First-principles data

crystal, symmetry, method, computed bandgap [eV]
Rb₂Nb₂F₁₁, "I4/mmm, no. 139", r²SCAN, 0.00